Computed values

ErPd₂Si₂ [I4/mmm] by DFT (r2SCAN) -> resistivity times mean free path along worst axis 14.5 ×10⁻¹⁶ Ω m²
ScIr₂Si₄ [Pnma] by DFT (r2SCAN) -> resistivity times mean free path along worst axis 79.4 ×10⁻¹⁶ Ω m²
Mn₂ScZrS₆ [R3] by DFT (r2SCAN) -> resistivity times mean free path along worst axis 68.2 ×10⁻¹⁶ Ω m², spin polarisation of current 100 %
La₂Ni₃PdGa₂ [P3m1] by DFT (r2SCAN) -> resistivity times mean free path along worst axis 20.8 ×10⁻¹⁶ Ω m²
CaZn₁₁Ga [C2/m] by DFT (r2SCAN) -> resistivity times mean free path along worst axis 20.1 ×10⁻¹⁶ Ω m²
Cu₆ZnIn [Pmm2] by DFT (r2SCAN) -> resistivity times mean free path along worst axis 9.78 ×10⁻¹⁶ Ω m²
La₂Au₃Sb [Fmmm] by DFT (r2SCAN) -> resistivity times mean free path along worst axis 39.5 ×10⁻¹⁶ Ω m²
Er₂Mo₃Si₄ [P2₁/c] by DFT (r2SCAN) -> resistivity times mean free path along worst axis 65.5 ×10⁻¹⁶ Ω m²
MoMn₂Pt₉ [P4/mmm] by DFT (r2SCAN) -> resistivity times mean free path along worst axis 25.0 ×10⁻¹⁶ Ω m², spin polarisation of current 11 %
Ca2Cu2Ga [Immm] by DFT (r2SCAN) -> resistivity times mean free path along worst axis 37.7 ×10⁻¹⁶ Ω m²
Mg₆Pt₅Cu [P2/m] by DFT (r2SCAN) -> resistivity times mean free path along worst axis 18.4 ×10⁻¹⁶ Ω m²
MgZr3Tc2 [P4/mmm] by DFT (r2SCAN) -> resistivity times mean free path along worst axis 18.6 ×10⁻¹⁶ Ω m²
Ti₃CrCo₂ [P4/mmm] by DFT (r2SCAN) -> resistivity times mean free path along worst axis 18.0 ×10⁻¹⁶ Ω m², spin polarisation of current 31 %
Y₂Co₂Sn [C2/c] by DFT (r2SCAN) -> resistivity times mean free path along worst axis 42.3 ×10⁻¹⁶ Ω m²
Pd2AsTe [P-6m2] by DFT (r2SCAN) -> resistivity times mean free path along worst axis 11.6 ×10⁻¹⁶ Ω m²
AgPuTiS4 [Imma] by DFT (r2SCAN) -> resistivity times mean free path along worst axis 221 ×10⁻¹⁶ Ω m², spin polarisation of current 89 %
SmPdAs [P6₃mc] by DFT (r2SCAN) -> resistivity times mean free path along worst axis 125 ×10⁻¹⁶ Ω m²
V₄WCr₃ [Pmmm] by DFT (r2SCAN) -> resistivity times mean free path along worst axis 10.9 ×10⁻¹⁶ Ω m², spin polarisation of current -11 %
Ba₂NiBiN [P4/mmm] by r2SCAN+rVV10 -> resistivity times mean free path along worst axis 345 ×10⁻¹⁶ Ω m²
BaCaGa2 [Cmcm] by DFT (r2SCAN) -> resistivity times mean free path along worst axis 168 ×10⁻¹⁶ Ω m²
PbLaFe₂O₆ [Imm2] by r2SCAN+U -> resistivity times mean free path along worst axis 46.3 ×10⁻¹⁶ Ω m², spin polarisation of current 100 %
Sr₂Mg₅Ga₃ [Cmc2₁] by DFT (r2SCAN) -> resistivity times mean free path along worst axis 96.3 ×10⁻¹⁶ Ω m²
Sc₃Pd₂Ga₄ [C2/m] by DFT (r2SCAN) -> resistivity times mean free path along worst axis 33.2 ×10⁻¹⁶ Ω m²
W₃Mo [Cmmm] by DFT (r2SCAN) -> resistivity times mean free path along worst axis 9.52 ×10⁻¹⁶ Ω m²
Sr₂MnIr₃Ge₄ [P4̄m2] by DFT (r2SCAN) -> resistivity times mean free path along worst axis 65.7 ×10⁻¹⁶ Ω m²
Zr₄CuInC₂ [P6̄m2] by DFT (r2SCAN) -> resistivity times mean free path along worst axis 49.1 ×10⁻¹⁶ Ω m²
Sc₄SnO [C2/c] by DFT (r2SCAN) -> resistivity times mean free path along worst axis 116 ×10⁻¹⁶ Ω m²
Ti₇Co₆ [R3̄m] by DFT (r2SCAN) -> resistivity times mean free path along worst axis 38.4 ×10⁻¹⁶ Ω m²
YCrFeSi₂ [I4̄m2] by DFT (r2SCAN) -> resistivity times mean free path along worst axis 47.1 ×10⁻¹⁶ Ω m²
Zr₃CoAl₃Ge₂ [P6̄2m] by DFT (r2SCAN) -> resistivity times mean free path along worst axis 24.2 ×10⁻¹⁶ Ω m², spin polarisation of current -28 %
V₂Cr₂Mn [Cmcm] by DFT (r2SCAN) -> resistivity times mean free path along worst axis 53.7 ×10⁻¹⁶ Ω m²
Ti₂Ta₄Nb₅ [P1̄] by DFT (r2SCAN) -> resistivity times mean free path along worst axis 8.70 ×10⁻¹⁶ Ω m²